First-principles data

LaGeS3 (Pna21, No. 33) by DFT (r2SCAN) → distance between the nearest germanium and sulfur atoms 2.27 angstrom, distance between the nearest lanthanum and sulfur atoms 2.98 angstrom
KLaMo2O8 (P-3m1) by DFT (r2SCAN) → distance between the nearest molybdenum and oxygen atoms 1.72 angstrom, distance between the nearest lanthanum and oxygen atoms 2.40 angstrom, distance between the nearest potassium and oxygen atoms 2.87 angstrom
Ni8Ge2Si (Immm, No. 71) by DFT (r2SCAN) → distance between the nearest nickel and germanium atoms 2.35 angstrom, distance between the nearest nickel and silicon atoms 2.41 angstrom
Ag2Au8Si (Imm2, No. 44) by DFT (r2SCAN) → distance between the nearest gold and silicon atoms 2.43 angstrom, nearest-neighbour spacing d(Au–Au) 2.83 angstrom, distance between the nearest silver and gold atoms 2.89 angstrom
Co2RhTe6 (C2/m) by DFT (r2SCAN) → distance between the nearest cobalt and tellurium atoms 2.50 angstrom, distance between the nearest rhodium and tellurium atoms 2.65 angstrom
LaCmV2O8 (I-4m2, No. 119) by DFT (r2SCAN) → distance between the nearest vanadium and oxygen atoms 1.71 angstrom, Cm–O nearest-neighbor distance 2.42 angstrom, distance between the nearest lanthanum and oxygen atoms 2.44 angstrom
Ca2InAlSe5 (Cmc21, No. 36) by r²SCAN+rVV10 → distance between the nearest aluminum and selenium atoms 2.33 angstrom, distance between the nearest indium and selenium atoms 2.64 angstrom, distance between the nearest calcium and selenium atoms 2.95 angstrom
Rb3IO4 (Imm2, No. 44) by DFT (r2SCAN) → distance between the nearest iodine and oxygen atoms 1.84 angstrom, distance between the nearest rubidium and oxygen atoms 2.62 angstrom
CsAgBe2Cl6 (C2/c) by r²SCAN+rVV10 → distance between the nearest beryllium and chlorine atoms 1.88 angstrom, distance between the nearest silver and chlorine atoms 2.64 angstrom, distance between the nearest cesium and chlorine atoms 3.55 angstrom
NaP5 (Pnma) by DFT (r2SCAN) → nearest-neighbour spacing d(P–P) 2.16 angstrom, distance between the nearest sodium and phosphorus atoms 2.85 angstrom
HfZrCTe (R3m, No. 160) by DFT (r2SCAN) → distance between the nearest hafnium and carbon atoms 2.30 angstrom, distance between the nearest zirconium and carbon atoms 2.42 angstrom, distance between the nearest zirconium and tellurium atoms 2.95 angstrom
Pd5In2Al (Pbam, No. 55) by DFT (r2SCAN) → distance between the nearest palladium and aluminum atoms 2.56 angstrom, distance between the nearest palladium and indium atoms 2.74 angstrom
LaIrPH (P4/nmm) by DFT (r2SCAN) → distance between the nearest iridium and phosphorus atoms 2.39 angstrom, distance between the nearest lanthanum and hydrogen atoms 2.49 angstrom
Sc4Pd2CuAg (R-3m, No. 166) by DFT (r2SCAN) → distance between the nearest scandium and copper atoms 2.79 angstrom, distance between the nearest scandium and palladium atoms 2.81 angstrom, distance between the nearest scandium and silver atoms 2.89 angstrom
LaMnGa6 (P4/mmm, No. 123) by DFT (r2SCAN) → nearest-neighbour spacing d(Ga–Ga) 2.44 angstrom, distance between the nearest manganese and gallium atoms 2.58 angstrom, distance between the nearest lanthanum and gallium atoms 3.26 angstrom
Pd3CuGa (Cmcm, No. 63) by DFT (r2SCAN) → distance between the nearest palladium and gallium atoms 2.55 angstrom, distance between the nearest palladium and copper atoms 2.56 angstrom